First-principles data

NbW<sub>2</sub>Ge<sub>2</sub>Si<sub>4</sub> (space group No. 107), (110) surface, slab thickness = 6.9 Å by HSE06 hybrid DFT => electronic DOS in a window of about ±0.2 eV centered on the Fermi energy 0.510 states/eV per atom